Ca4As2O (I-42d); r²SCAN+rVV10; mean atomic volume: 28.4 A^3/atom